r2SCAN run on Si: silicon with 4 C added, structure 65c8a6 finished: net change in energy since the start = -6.27 eV